Cs3Zr2Cl9 [R-3c] by r2SCAN+rVV10 -> heat of formation -2.3 eV atom⁻¹
trirutile nickel tantalate by r2SCAN -> heat of formation -2.7 eV atom⁻¹
SrCoIn<sub>4</sub>Sn [No. 123], spin-paired calculation by r2SCAN -> heat of formation -0.2 eV atom⁻¹
CuFeO<sub>2</sub> (cuprous ferrite) [No. 119] by r2SCAN -> heat of formation -1.2 eV atom⁻¹ [experiment: CuFeO2 (R-3m): formation enthalpy = -122.5 kcal/mol (298 K)]
KAs4O6F [C2/m] by r2SCAN+rVV10 -> heat of formation -1.5 eV atom⁻¹
Rb<sub>2</sub>MnS<sub>2</sub> [No. 72] by PBE -> heat of formation -1.0 eV atom⁻¹
Co<sub>2</sub>AlB<sub>2</sub> [No. 65] by PBE -> heat of formation -0.3 eV atom⁻¹
Ag<sub>2</sub>CdSiSe<sub>4</sub> [No. 121] by r2SCAN+rVV10 -> heat of formation -0.4 eV atom⁻¹
Ni<sub>3</sub>Fe<sub>2</sub>O<sub>6</sub> [No. 12] by r2SCAN+U -> heat of formation -1.4 eV atom⁻¹
PaMnSi2 [C2/m] by r2SCAN -> heat of formation -0.5 eV atom⁻¹
K2BiBS4 [P21/m] by r2SCAN+rVV10 -> heat of formation -0.9 eV atom⁻¹
PbF<sub>2</sub> (lead fluoride) [No. 189] by r2SCANh -> heat of formation -2.5 eV atom⁻¹ [experiment: PbF2 (orthorhombic, Pnma): formation enthalpy = -664 kJ/mol]
Cs<sub>2</sub>RbCl<sub>3</sub> [No. 71] by r2SCAN+rVV10 -> heat of formation -2.3 eV atom⁻¹
YAu<sub>2</sub>Be<sub>2</sub> [No. 139], spin-paired calculation by PBE -> heat of formation -0.4 eV atom⁻¹
YPt<sub>3</sub>Ga<sub>2</sub> [No. 191] by r2SCAN -> heat of formation -1.0 eV atom⁻¹
BiGa<sub>2</sub>OF<sub>7</sub> [No. 44] by HSE06 -> heat of formation -2.5 eV atom⁻¹